{"formula": "gaseous BO⁻", "case": "singlet, anion of: boron monoxide", "xc": "ωB97X-D3(BJ)", "B-O internuclear distance [Å]": 1.237}
{"formula": "Mo((CH3)3CN)2(N(CH3)2) adsorbed on Mo/N-terminated β-Mo2N(001)", "xc": "RPBE//rev-vdW-DF2", "remark": "the same calculation in rev-vdW-DF2 missed its lab check; the program warned about an electronic state", "formation energy referenced to solid Mo and gas-phase CH4, NH3 and H2 [eV]": 9.37}
{"formula": "Al2O3 (amorphous, 7.2 surface OH per nm²)", "case": "B atom (bonded to 3 Cl, and to O of the surface) of intact adsorbed BCl3, coverage 0.90 per nm²", "xc": "r2SCAN+rVV10", "remark": "one small patch, and a learned potential made the glass; the surface is metastable, as it has a lower form; a bond of the surface opens", "shortest B–Cl bond length [Å]": 1.83, "d_max(B–Cl) [Å]": 1.89, "d(B–O_surf) [Å]": 1.49, "z − z(top heavy atom of the adsorbate-free surface) [Å]": 0.6}
{"formula": "the aqueous cleavage of the Si-N bond of SiH(NH2)2-NHSiH3 (a cluster model of hydrogen-rich nitride or polysilazane) by HF with H3O⁺", "case": "3 further explicit waters, etchant at 1 mol/L, its parts already together, associative path", "xc": "PBE0-D3(BJ)/SMD//B3LYP-D4", "remark": "this method missed its lab check", "ΔG(INT3, adduct) vs. separated reactants at 25 °C [kJ mol⁻¹]": -133.2, "Gibbs free energy change at 25 °C on going from the separated reactants to transition state 4 (breaking of the Si-N bond) [kJ mol⁻¹]": -111.0, "relative free energy of the product complex (PC) at 25 °C, with the sum of the isolated reactants set to zero [kJ mol⁻¹]": -140.2}
{"formula": "the reaction CH2CCH2* → CH2CCH* + H* on N-terminated ε-TaN(10-11)", "xc": "harmonic transition-state theory on rev-vdW-DF2", "remark": "this method missed its lab check on barriers", "log₁₀ of the forward rate constant k_f (s⁻¹) at 200 °C": 9.3, "log₁₀ of the forward rate constant k_f (s⁻¹) at 300 °C": 10.0, "log₁₀ of the forward rate constant k_f (s⁻¹) at 400 °C": 10.5, "log10 of the backward rate constant in site⁻¹ s⁻¹ at 300 °C and unit coverages": 2.5, "log10 of the reactive sticking coefficient at 300 °C": 0.0}
{"formula": "elemental silicon", "case": "S-vacancy complex (S_Si–V_Si), charge -1, spin 1/2, about Cs symmetry, nucleus: Si with 4 Si at 2.37 to 2.43 Å, 2.43 Å from the atom with the most spin, mean of 2 alike", "xc": "r2SCAN on HSE06 geometries", "remark": "sensitive to the k-mesh; rough, as it's sensitive to the k-mesh; the isotropic part lacks core polarization", "²⁹Si a_iso [MHz]": -56.4, "A_dip(²⁹Si) (A∥ = A_iso + 2A_dip) [MHz]": -5.87}
{"formula": "amorphous InGaZnO4 surface bearing 6.9 OH groups per nm²", "case": "reaction O-H* + O-SiH3* → (O)2SiH2* + H2 (later ligand exchange; following O-H* + SiH3(NiPr2) → O-SiH3* + HNiPr2; the grafted Si is bonded to one O of the surface), 1.16 nm² cell", "xc": "r2SCAN+rVV10", "remark": "may be largely strain; one patch of a glass that a learned potential made", "change in zero-point energy on reaction to the separated products [eV]": -0.18}
{"formula": "O interstitial in an Pt(111)/amorphous Al2O3/Pt(111) stack", "case": "1.2 Å from the electrode's outer plane at interface 1, 9.9×10¹³ per cm²", "xc": "HSE06", "remark": "one site in one model; run without spin; only its sign was checked against measurements", "electron barrier shift (positive for an increase in effective work function) [eV]": 0.11}
{"formula": "La-doped polar orthorhombic Hf0.5Zr0.5O2 (Pca2₁) with La on 6.25% of cation sites and charge-compensating vacancies on 1.56% of O sites", "case": "(111) film at +2% biaxial strain, one quasi-random Hf15Zr15La2O63 cell, uniform polarization reversal with the polar and spacer layers swapping roles", "xc": "r2SCAN+rVV10", "volume per cation site (TS) [Å^3]": 34.84, "theoretical energy band gap (at the transition state) [eV]": 3.94}
{"formula": "amorphous InGaZnO_x (In/Ga/Zn molar ratio 5/1/3)", "case": "O atom (bonded to 2 In and 1 Ga; 2.43 Å from the defect) at an O vacancy holding two H (charge 0; as two H on metals; the missing O was bonded to 3 In and 1 Ga; nearest metals Ga at 1.9 Å, In at 2.3 Å, In at 2.3 Å, In at 2.4 Å and In at 3.5 Å)", "xc": "HSE06 on r2SCAN geometries", "remark": "such values missed their lab check; a learned potential made the glass", "nuclear quadrupole coupling constant C_Q of ¹⁷O [MHz]": 5.40}
{"formula": "Ar–Cd pair (neutral atoms, isolated)", "case": "lowest electronic state found", "xc": "scalar-relativistic r2SCAN", "highest occupied one-electron energy level at an internuclear separation of 0.25 Å [eV]": -8.06, "highest occupied one-electron energy level at an internuclear separation of 0.3 Å [eV]": -7.46, "highest occupied one-electron energy level at an internuclear separation of 0.35 Å [eV]": -5.47, "highest occupied one-electron energy level at an internuclear separation of 0.4 Å [eV]": -3.66, "highest occupied one-electron energy level at an internuclear separation of 0.5 Å [eV]": -2.16, "highest occupied one-electron energy level at an internuclear separation of 0.6 Å [eV]": -2.76}
{"formula": "clean (0001) surface of ruthenium", "case": "tetrakis(dimethylamido)hafnium adsorbed on a full inhibitor layer of acetylacetone (enol) (bound by Hacac → C5H7O2* + ½ H2; 2.5 per nm²), 1.57 nm² cell", "xc": "optB88-vdW//r2SCAN+rVV10", "remark": "not checked against measurements", "molecular ΔE_ads (negative for binding) [eV]": -1.17}